DFT results

Q: What does r²SCAN give for sodium lanthanum sulfide (space group No. 141)?
A: The electronic permittivity by r2SCAN is 4.96.

Q: What does r²SCAN give for niobium oxynitride (space group No. 29)?
A: The electronic permittivity by r2SCAN is 9.75.